Calculated properties

gas-phase TS for protolytic formation of ZrF3I from ZrF4 and HI with release of HF, along the singlet reaction coordinate | ωB97X-D3(BJ) | abs(ν_imag) 636 1/cm | Σq_Hirshfeld (atoms of reactant 1) -0.08 e
α-MoO3 (010), clean surface, ligand transfer O* + SOCl2 → O-SOCl* + Cl*, which hands Cl to a top Mo atom (originally bonded to 6 O), surface area of 1.29 nm² per cell | RPBE//r2SCAN+rVV10 (remark: not checked against measurements; the ligand ends on another atom; the slab may be too thin) | reaction energy from the separated reactants to the product, at the best site found 1.73 eV